Simulation summary

CH₃ on unpassivated, bare Ir(111), undissociated, 0.98 molecules/nm² / RPBE / minimum C-Ir distance between adsorbate C and surface Ir 2.14 Å